HSE06-D3(BJ)//r2SCAN+rVV10 predicts that the reaction C2H2(g) → C2H2* (addition to dangling bonds; one C atom bonds to each site) at two top atoms that surface each other across a trough (bare Si and bare Si) on otherwise H-terminated Si(110) (1.25 nm² surface cell) (remark: not checked against measurements) has an adsorption energy before reaction, E(adsorbed) − E(separated) of -0.21 eV and a reaction energy relative to the separated reactants of -3.10 eV.

RPBE//rev-vdW-DF2 predicts that the reaction PH3* → PH2* + H* on Rh(111) (remark: not checked against measurements) has a reaction energy relative to isolated adsorbed species, without coadsorbate interactions of -0.67 eV.

r2SCAN+rVV10//rev-vdW-DF2 predicts that solid Mo(C11H19N2)3(NMe2) (C11H19N2 has SMILES CC(C)(C)c1cc(C(C)(C)C)[n-]n1) (disordered molecular crystal modeled as ordered, space group P-1, 2 formula units in the primitive cell) (remark: the same calculation in rev-vdW-DF2 missed its lab check on differences between like compounds) has a static sublimation energy without vibrational contributions of 172.9 kJ/mol and a Δ<sub>sub</sub>H at 298 K (approximated by static Δ<sub>sub</sub>E − 2RT) of 168.0 kJ/mol.

HSE06 predicts that Y_Mo in free-standing monolayer 2H-MoTe<sub>2</sub> (remark: such sites, shapes and spins missed their lab check) has a net spin polarization N_↑ − N_↓ in the +1 charge state of 2 μ_B, a nearest-neighbor Y–Te distance in charge state +1 of 2.93 Å, a Q<sub>B</sub>(Y) at q = +1 of 1.66 e, a nearest-neighbor Y–Te distance in charge state 0 of 2.94 Å, a Q<sub>B</sub>(Y) at q = 0 of 1.66 e and a nearest-neighbor Y–Te distance in charge state -1 of 2.93 Å.

r2SCAN gives wurtzite AlN with Zn on 8.33% of the cation sites and Sn on 8.33% of the cation sites (stress-free, one quasi-random Al40Zn4Sn4N48 cell) a piezoelectrically stiffened longitudinal sound velocity along the c axis of 9.77 km s⁻¹.

HSE06 gives Zr-doped wurtzite AlN with Zr on 18.8% of cation sites and charge-compensating vacancies on 6.25% of cation sites (0 GPa, Al<sub>36</sub>Zr<sub>9</sub>N<sub>48</sub> quasirandom supercell, single configuration, one polar domain) (remark: not checked against measurements) a second-order elastic constant C11 of 304 GPa, a second-order elastic constant C12 of 130 GPa, a second-order elastic constant C13 of 115 GPa, a second-order elastic constant C33 of 251 GPa and a second-order elastic constant C44 of 96 GPa.

r2SCAN predicts that (10-10) cleavage with H occupying interstitial sites on the fracture plane in hexagonal N<sub>4</sub>Si<sub>3</sub> in P6<sub>3</sub>/m (β-Si<sub>3</sub>N<sub>4</sub> structure, H areal density 4.53 nm⁻² (1 per primitive 2D cell), charge-neutral cell, cleaved at an interlayer spacing of 1.24 Å, both surfaces Si-terminated) (remark: on a k-mesh that may miss the band edges) has a calculated energy gap E<sub>g</sub> with the separation across the cleavage plane rigidly increased by 2.2 Å of 0.00 eV.

PBEsol + transition-state theory with r2SCAN vibrations gives Sc_Al-V_Al pair in cubic Al<sub>3</sub>Sc intermetallic in Pm-3m (remark: the same calculation in r2SCAN missed its lab check on diffusion in compounds) a lg D of the migrating defect, D in cm² s⁻¹, 300 °C of -12.1.

r2SCAN predicts that an O atom (bonded to 4 Zn at 1.93 to 2.04 Å) in a-In–Ga–Zn–O with cation ratio In:Ga:Zn = 1:1:4 (quenched, defect-free, sample ID 4) (remark: such values missed their lab check; a learned potential made the glass; the sign means little, as η is near 1) has a C_Q(¹⁷O) of 2.06 MHz and an asymmetry parameter of the nuclear quadrupole interaction of 0.91.

HSE06 on r2SCAN geometries predicts that a Zn atom (bonded to 4 O; to 5 O without the defect; 2.49 Å from the defect) at an O vacancy holding two H (charge +2; as one H on metal and a hydroxyl; the missing O was bonded to 1 In, 1 Ga and 2 Zn; nearest metals Ga at 1.9 Å, Zn at 2.1 Å, Zn at 2.5 Å, In at 2.6 Å and Ga at 3.5 Å) in amorphous InGaZnO<sub>4</sub> quenched at 3 K/ps (remark: such values missed their lab check; a learned potential made the glass; includes a lasting rearrangement of the glass) has a ⁶⁷Zn quadrupole coupling C_Q (eQV_zz/h) of 26.4 MHz.

PBE0-D3(BJ)/SMD//B3LYP-D4 predicts that the aqueous oxidation of the Si-Si bond of SiH3-SiH3 (a cluster model of silicon) by HO2⁻ (stepwise oxidative pathway, 1 M etchant, 3 added explicit waters) (remark: this method missed its lab check; the change with temperature is unreliable) has a log10(k<sub>Eyring</sub>/s⁻¹) per bond at 80 °C with 1 mol/L etchant of 5.0.

r2SCAN predicts that Ga2O3 in C2/m (β-gallia-type structure, axes b < c < a, β = 104°, in compression along [010], other stresses relaxed) (remark: past the first instability in r2SCAN) has a ΔV/V<sub>0</sub> at a compressive strain of 12% of -6.2 %, a ΔV/V<sub>0</sub> at a compressive strain of 14% of -7.2 %, a ΔV/V<sub>0</sub> at a compressive strain of 16% of -8.5 %, a ΔV/V<sub>0</sub> at a compressive strain of 18% of -9.7 %, a ΔV/V<sub>0</sub> at a compressive strain of 20% of -11.0 % and a ΔV/V<sub>0</sub> at a compressive strain of 22% of -12.3 %.

r2SCAN-D4//ωB97X-D3(BJ) predicts that the gas-phase ion-pair dissociation e⁻ + MoHCl<sub>4</sub> → MoHCl<sub>3</sub>⁺ + Cl⁻ + e⁻ (remark: not checked against measurements) has a thermochemical onset at 0 K of 7.70 eV.

TASK on r2SCAN+rVV10 geometries gives FE BaTiO<sub>3</sub> (tetragonal, P4mm, (001) orientation) between the Ir-terminated faces of two IrAl(001) electrodes shorted together (monodomain ferroelectric of 17 cation planes with BaO terminations, CsCl-type IrAl epitaxially strained to it, atomically sharp interfaces) (remark: the same calculation in HSE06 missed its lab check; the electrode is strained by up to 6.2%; carriers spilled into the film in r2SCAN+rVV10, so barriers and fields reflect a pinned band edge, not the interface) a Schottky barrier for electrons Φ<sub>Bn</sub> (P away from the contact) of -0.32 eV, a Φ<sub>n</sub> (P pointing toward the interface) of 0.75 eV, a hole injection barrier at the electrode from which the polarization points away of 2.96 eV and a p-type Schottky barrier with polarisation pointing towards the interface of 1.89 eV.

RPBE on rescaled PBEsol geometries gives the solute element Mn at the (111)-oriented free surface of cubic Cu in Fm-3m (substitutional Mn on an edge Cu site of the {100}-microfaceted (A) step of unreconstructed (557), terrace width 12.4 Å, Mn spacing 7.6 Å along the step) a local magnetic moment on Mn of 4.1 μ_B.

rev-vdW-DF2//r2SCAN+rVV10 gives hydroxylated wurtzite ZnO(0001) (5.6 bridging OH per nm²) with adsorbed CO (adsorbed without dissociation, 0.92/nm²) (remark: not checked against measurements; the slab has an unscreened polarization field; a bond of the surface opens) an E<sub>ads</sub> (negative for stable adsorption) of -0.86 eV.